Zn7Al (space group I4/mmm), (100) surface, 7.7 Å film; r²SCAN; surface energy 1.1 J/m2
(11-20) CsLaSTe surface (space group R3m), 11.2 Å thick film; r²SCAN; electron affinity 2.1 eV
Ga5NP3As (space group R3m), (11-20) surface, 7.5 Å film; r²SCAN; computed minimum direct band gap 1.483 eV
Pt2Si (space group I4/mmm), Mn substituting for Si, 1 in 8; r²SCAN; average of the 8 shortest interatomic distances from the doping site 2.549 Å
kotulskite (PdTe) (space group P63/mmc), Br substituting for Te, 1 in 24; r²SCAN (remark: doubtful); density of states N(E) averaged over approximately EF ± 0.4 eV 0.441 states/eV per atom
L12 TiPd3, Li dopant on a Pd site, 1 in every 24 substituted; PBEsol+SOC; density of states N(E) averaged over approximately EF ± 0.4 eV 0.970 states/eV per atom
Mg2Pd4Pt2B (space group I4/mmm); PET-OMat-S (machine-learned potential); incompressibility 152 GPa
Ca2CdI6 (space group C2/m); rVV10; average volume per atom 39 Å³/atom